We ran PBEsol on Mo at the symmetric (10$\bar{1}$1)[1$\bar{2}$10] tilt GB in Ru (hcp) (boundary loaded with 1.52 solute atoms per nm²) (remark: the same calculation in r2SCAN missed its lab check) and found that its energy change on moving the solute from its most stable bulk Ru site to the most stable segregation site (negative if bound) is -0.24 eV.